1. beta-gallium oxide, interstitial H atom next to an O self-interstitial (H(i)–O(i)), charge +1, at a 3-fold site of O, C1 symmetry, atom: the defect's H, with 1 O as neighbours: DFT-r2SCAN Einstein frequency along the stiffest axis (all other atoms fixed) 2761 cm⁻¹, ν̃_E (intermediate-stiffness axis, all other atoms fixed) 1260 cm⁻¹, Einstein wavenumber along the softest principal axis (all other atoms fixed) 908 cm⁻¹
2. one Mo atom on a free-standing octahedral (1T) SnS2 monolayer missing one S atom from its upper face: HSE06+rVV10 on r2SCAN+rVV10 geometries (remark: the same calculation in r2SCAN+rVV10 missed its lab check; may not be converged) depth of the deepest binding site below the free-atom energy (positive if bound) 5.51 eV, ΔE at the most stable site, relative to an adatom on the defect-free sheet -1.98 eV
3. adsorbed CHNH on silicon-terminated MoSi2(10-11) (hexagonal polymorph): rev-vdW-DF2 r(N–H) within the adsorbate 1.02 Å
4. gaseous Sn(NMe2), name: (dimethylamido)tin: ωB97M-V//ωB97X-D3(BJ) (remark: not checked against measurements) vertical ionization energy 6.36 eV, adiabatic ionization energy (AIE) 6.32 eV, vertical electron affinity (VEA) 0.44 eV, adiabatic EA 0.63 eV, VDE (anion) 0.82 eV
5. cubic iridium in Fm-3m, no. 225, uniaxial tension along [111] superimposed on a constant hydrostatic pressure of 8 GPa, other stress components relaxed, stress and strain relative to the hydrostatic state: DFT-r2SCAN relative change in volume ΔV/V0 under 1% tensile strain 0.6 %, relative change in volume ΔV/V0 under 2.5% tensile strain 1.5 %, relative change in volume ΔV/V0 under 5% tensile strain 3.1 %, relative change in volume ΔV/V0 under 7.5% tensile strain 4.8 %
6. monoclinic hafnium oxide in P21/c, no. 14, interstitial Ru atom (Ru(i)), charge-state-specific ground-state geometry: DFT-r2SCAN (remark: not checked against measurements) relaxation volume at charge +1, Fermi level at the top of the valence band 9.6 Å³, Ω_rel for q = +1 with EF at the conduction-band minimum 10.5 Å³
7. reaction Mo(PhMe)2* + O* → Mo(PhMe)* + cyclo[C(CH3)(O)CHCHCHCHCH]* on Mo(110): r2SCAN+rVV10//rev-vdW-DF2 (remark: the same calculation in rev-vdW-DF2 missed its lab check; the path may rise further; only an estimate, as no saddle converged) transition-state energy relative to the separately adsorbed reactants 1.19 eV
8. H_O in low-density a-InGaZnO4 (5.53 g/cm³), charge state 0, H bonded to Ga (1.61 Å) and In (1.96 Å), closest O 2.59 Å away from H: DFT-r2SCAN (remark: a learned potential made the glass) Bader charge of H -0.46 e
9. alpha-Al2O3 in R-3c, As on O's site, charge +5, As relaxed off the site, like an interstitial beside a vacancy: r2SCAN + T-matrix (remark: not checked against measurements; the defect's scattering is probably a little low; a weak resonance can come from the cell's size) frequency of resonant phonon scattering 1.8 THz
10. BHOC(CH3)(CHC(CH3)(O)) on Ni(111): rev-vdW-DF2 d_min(B–Ni), adsorbate B to surface Ni 1.98 Å, d_min(H–Ni), adsorbate H to surface Ni 1.64 Å, d_min(C–Ni), adsorbate C to surface Ni 2.00 Å, d_min(O–Ni), adsorbate O to surface Ni 1.98 Å, r(B–H) within the adsorbate 1.33 Å, r(B–O) within the adsorbate 1.38 Å
11. the gas-phase ion-pair formation e⁻ + InMeCl2 → InMeCl⁺ + Cl⁻ + e⁻: CCSD(T)//ωB97X-D3(BJ) (remark: not checked against measurements) thermodynamic threshold (T = 0 K) 7.37 eV
12. alpha-arsenic telluride, interstitial Mg atom (Mg(i)): r2SCAN+rVV10 shortest Mg–Te bond length, q = +2 2.89 Å
13. the gas-phase dissociation SnOBr⁻ → SnO⁻ + Br: ωB97M-V//ωB97X-D3(BJ) (remark: not checked against measurements) reaction energy for dissociation at 0 K 3.97 eV
14. dehydrated amorphous SiO2 with strained, exposed Si sites and 1.4 free OH/nm², Hf atom (bonded to 4 Cl, and to O of the surface) of intact adsorbed HfCl4, θ = 0.69 nm⁻²: HSE06 ΔSCF on r2SCAN+rVV10 geometries (remark: not checked against measurements; one small patch, and a learned potential made the glass; the surface is metastable, as it has a lower form; at best metastable, as a reacted form is lower; less sure for a transition metal in a compound) shift in Hf 4f7/2 core ionisation energy relative to hafnium attached to 4 Cl in HfCl4 gas -0.80 eV
15. H/Ge(001)-(2×1), reaction H* + H* → H2(g) (recombinative desorption) with one atom from each of two neighbouring top atoms that aren't dimerised (GeH-H and GeH-H), 2.56 nm² surface cell: HSE06-D3(BJ)//r2SCAN+rVV10 (remark: not checked against measurements) reaction energy including product desorption 0.02 eV, energy change of reaction up to the adsorbed products -0.01 eV, energy needed to release the adsorbed product into the gas phase 0.02 eV
16. cubic gallium arsenide, Ga-site vacancy (V(Ga)), net magnetization 1 μB (q = -2), 0 μB (q = -3): r2SCAN + one-dimensional multiphonon theory with HSE06 coupling (remark: such values missed their lab check badly, and real capture can be far faster) electron capture cross-section σn at 300 K via direct multiphonon emission, defect charge q = -2 before capture 6.7e-19 cm²